WPtNi2 in I-4m2, No. 119 by PET-OMat-S (machine-learned potential) => formation energy -0.19 eV/atom
Zn3Se2Te in P3m1, No. 156 by hybrid DFT (HSE06) => computed smallest direct gap 1.474 eV, hole mass (harmonic mean over directions) 0.285 m_e